Calculated properties

According to ωB97M-V//r2SCAN+rVV10 with a CCSD(T) cluster correction, the reaction H(g) + SiH3* → SiH2* + H2(g) (abstraction by a radical) at a surface C atom on diamond(001) (2×1), H-covered apart from the site (a neighbouring C bears H, 1.01 nm² cell) (remark: not checked against measurements) has an adsorption energy prior to reaction, negative for binding of 0.02 eV, a reaction energy ΔE, separated reactants → separated products of -0.58 eV, an E(adsorbed products) − E(separated reactants), before desorption of -0.64 eV and an energy required to desorb the gaseous product of 0.06 eV.
According to PBEsol ΔSCF on r2SCAN geometries, a Ca substitutional on Hf adjacent to a W substitutional on Hf in monoclinic HfO<sub>2</sub> (P2<sub>1</sub>/c) (charge 0, atom: Ca with 7 O at 2.19 to 2.42 Å, part of the defect) (remark: such values missed their lab check, which had only other elements) has a Ca 2p XPS chemical shift vs. Ca on the Hf site (q = -2) of 0.63 eV.
At the r2SCAN+rVV10 level, the band of the rock of AsH2 bonded to Si (one mode per cell) at the reacting site after the step AsH3(g) → AsH2* + H* (at the two atoms of one dimer (bare Si and bare Si)) on clean Si<sub>0.25</sub>Ge<sub>0.75</sub>(001)(2×1) (2.5 nm² cell) (remark: the product may have lower forms) shows a band position (harmonic approximation) of 631 cm^-1 and a harmonic wavenumber with deuterium substituted for hydrogen of 462 cm^-1.
According to r2SCAN on HSE06 geometries, a Ge substitutional on Si adjacent to an interstitial Cu atom in α-quartz SiO<sub>2</sub> (P3<sub>2</sub>21) (charge 0, spin 1/2, about C1 symmetry, nucleus: O with 2 Si at 1.65 to 1.66 Å and 1 Cu at 1.98 Å, 1.98 Å from the atom with the most spin) (remark: this charge is never the stable one) has a Voronoi spin population of the atom of 0.021 electrons.
At the harmonic transition-state theory on RPBE//rev-vdW-DF2 level, the reaction SiCl3I* → SiCl3* + I* on Co/Si-terminated CoSi2(110) (remark: the reactant is unbound in this method, so this means little) shows a log10 k<sub>f</sub>(200 °C) in s⁻¹ of 6.1, a log10 k<sub>f</sub>(300 °C) in s⁻¹ of 7.2 and a log10 k<sub>f</sub>(400 °C) in s⁻¹ of 8.0.
According to r²SCAN, wurtzite AlN with In on 16.7% of the cation sites and La on 16.7% of the cation sites (stress-free, one quasi-random Al32In8La8N48 cell) has a static relative permittivity ε<sub>r</sub> normal to c at constant strain of 12.05 and an ε<sub>zz</sub> (static, z ∥ c) at constant strain of 13.86.
According to ωB97M-V/SMD//B3LYP-D4 with 12 explicit outer waters, the reaction [TeO(OH)<sub>2</sub>(H<sub>2</sub>O)<sub>2</sub>] + C<sub>6</sub>H<sub>8</sub>O<sub>7</sub> ⇌ [Te(C<sub>6</sub>H<sub>6</sub>O<sub>7</sub>)(OH)<sub>2</sub>(H<sub>2</sub>O)] + 2 H<sub>2</sub>O in aqueous solution (ligand, in any protonation state: citrate) (remark: not checked against measurements, and ωB97M-V/SMD's mean absolute error on binding constants is 2.5 log units) has a decadic logarithm of K<sub>eq</sub> at 25 °C of 5.6 and a standard reaction free energy ΔG° at 25 °C of -32.2 kJ mol⁻¹.
At the r2SCAN+rVV10 level, initially bare GaN(10-10), after adsorbing 2.0 HBr per nm² (0.99 nm² cell) (remark: from a provisional projection) shows a mean ICOHP in the starting surface of the gallium–nitrogen back bonds that remain intact, surface Ga subsequently bonded to 1 added Br of -6.69 eV and a final-state average ICOHP of the unbroken back bonds to N of surface Ga atoms having 1 added Br neighbors of -5.54 eV.